First-principles data

GdBiO4 (No. 15); r²SCAN; energy separation to the next valence band of the same spin 0.13 eV
Rb2BO2(OH) (No. 62); r²SCAN; O 2p PDOS per atom integrated over occupied states 5.1; normalized first moment of the occupied O 2p projected density of states about the VBM -2.43 eV
NaTlHfF6 (No. 163); r²SCAN; electron DOS effective mass 0.78 m₀; 300 K effective density of conduction-band states N_C 1.7e+19 cm^-3; energy offset of the second conduction band from the first 0.85 eV; hole eff. mass 1.7 m₀; effective hole mass for density of states calculations 1.8 m₀; effective density of states at the valence band edge at 300 K 5.8e+19 cm^-3
LaIr2SnSb (P4/nmm), 119Sn Mössbauer spectrum; r²SCAN; Sn Mössbauer isomer shift with respect to CaSnO3 or SnO2 1.50 mm/s; quadrupolar splitting for Sn 0.66 mm/s; main component V_zz of the EFG tensor at Sn -8.01 ×10²¹ V/m²; tin electric field gradient (EFG) asymmetry parameter 0.00
V6O7F5 (No. 1); r2SCAN+U; effective mass of electrons at an angle of 18° to the crystallographic b axis 1.6 m₀; effective mass m_n* for electrons 8° away from the a axis 3.9 m₀; electron mass 17° off the ab-plane normal 8.3 m₀
Sc3TiC2Se2 (No. 156); r²SCAN; Sc 3d contribution to N(E_F) in states per eV per Sc atom 0.47; Ti 3d contribution to N(E_F) in states per eV per Ti atom 1.06; C 2p contribution to N(E_F) in states per eV per C atom 0.058; Se 4p contribution to N(E_F) in states per eV per Se atom 0.059
ZnMoO4 (No. 15); r2SCAN+rVV10 shifted to the HSE06 gap; refractive index in the long-wavelength limit 2.25; optical permittivity ε_opt 5.04; 589 nm refractive index 2.33; Δn (long-wavelength limit) 0.303; double refraction for 589 nm light 0.343; V-number 21
Pd5Se2 (No. 15); r²SCAN; V/N 16.4 Å³ per atom
PdCu2Au6 (No. 12); r²SCAN; N(E_F) with SOC 0.32 per eV per atom
Sr6V9O2S22 (No. 2); r²SCAN; elastic constant C11 109 GPa; elastic constant C12 23.7 GPa; elastic constant C13 35.2 GPa; elastic constant C22 80.1 GPa; elastic constant C23 29.2 GPa; elastic constant C33 103 GPa
YSc3Al8 (No. 160); r²SCAN; imaginary dielectric function ε_2 (interband only) at 0.5 eV 51; imaginary dielectric function ε_2 (interband only) at 0.75 eV 23; imaginary dielectric function ε_2 (interband only) at 1 eV 22; imaginary dielectric function ε_2 (interband only) at 1.25 eV 27; imaginary dielectric function ε_2 (interband only) at 1.5 eV 33; imaginary dielectric function ε_2 (interband only) at 2 eV 39
Ac3Al2RhO9 (No. 164); r²SCAN; ΔE_hull 3 meV per atom; E_coh 6.43 eV per atom; crystallographic density D_x 9.12 g/cm3; formation energy per atom including spin-orbit coupling -3.176 eV per atom